DFT results

We ran HSE06 on Bi8PdZnRh2 in Pmmm, No. 47 and found that its density of states within about 0.4 eV of the Fermi level is 0.338 states/eV per atom.
We ran vdW-DF2 on CoNbGe in Pnma, No. 62 (uniaxial strain ε = +2.25% along [001]) and found that its density of states within about 0.4 eV of the Fermi level is 0.641 states/eV per atom.
When Ti8CoZn3 in P4/mmm (+1.5% shear strain between [110] and [001]) is calculated with BEEF-vdW, the density of states within about 0.4 eV of the Fermi level is 0.900 states/eV per atom, the spin polarisation near the Fermi level is -0.19 % and the largest spin moment on one atom is 0.623 μB.
We ran r2SCAN on Mn2Co3Si in P63/mmc and found that its density of states within about 0.4 eV of the Fermi level is 0.683 states/eV per atom, its spin polarisation near the Fermi level is -49.87 %, its shear modulus (Hill average) is 84.99 GPa, its Young's modulus (Hill average) is 218.0 GPa, its elastic constant C11 is 305.2 GPa and its elastic constant C12 is 117.1 GPa.